Simulation summary

PBE predicts that Ba<sub>3</sub>Pb<sub>7</sub>Ge<sub>2</sub> [C2/m] (remark: doubtful: the cell and its end members may not have kept one structure) has a mixing energy relative to BaPb<sub>3</sub> and BaGe<sub>3</sub> in the R-3m structure of 25.06 meV/atom.